DFT results

r2SCAN+U run on VSiO3 (C2/c) finished: average volume per atom = 11 Å³/atom